PbV5 (Cmmm)
functional: PET-MAD-S 1.6 (machine-learned potential)
E_f: 0.15 eV atom⁻¹